Calculated properties

- body-centered cubic Mo, (1 1 0) facet, 11.1 Å slab: PET-OMAD-S (machine-learned potential) surface energy per unit area 3.00 J m⁻²; vs lab value: Mo (Im-3m): mean surface energy 1.96 J/m² (at melting point)
- Cu5Ni in P4/mmm, (1 1 0) facet, 7.1 Å slab: EAM (force field) surface energy per unit area 2.20 J m⁻²
- CoPd in R-3m, (11-20) facet, 8.0 Å slab: PBE surface energy per unit area 1.66 J m⁻²
- C6NbTa2Ti3 in C2/m, (1 0 0) facet, 4.7 Å slab: r²SCAN (remark: doubtful: it includes the strain energy of another functional's geometry) surface energy per unit area 3.87 J m⁻²
- HfPdSi in Pnma, (0 0 1) facet, 3.8 Å slab: PBE surface energy per unit area 2.14 J m⁻²
- In2AlPAs2 in P3m1, (11-20) surface, 8.4 Å film: PBE surface energy per unit area 0.54 J m⁻²
- MoSi2-type Hf2Cu in I4/mmm, (001) surface, 16.8 Å film: SevenNet-l3i5 (machine-learned potential) surface energy per unit area 1.65 J m⁻²
- TiNbCN in P4/mmm, (110) surface, 6.5 Å film: PBEsol surface energy per unit area 1.57 J m⁻²
- MnP-type IrSi, (1 0 0) facet, 8.4 Å slab: r2SCAN+SOC (remark: doubtful: it includes the strain energy of another functional's geometry) surface energy per unit area 2.72 J m⁻²
- O4SiTi in Cmmm, (1 0 0) facet, 9.4 Å slab: LDA surface energy per unit area 1.22 J m⁻²
- C54 Si2Ti, (0 0 1) facet, 8.6 Å slab: PBEsol (remark: doubtful: it includes the strain energy of another functional's geometry) surface energy per unit area 2.25 J m⁻²
- GeHfNiSi in Pmn21, (1 0 0) facet, 5.8 Å slab: PET-OMat-S (machine-learned potential) surface energy per unit area 1.25 J m⁻²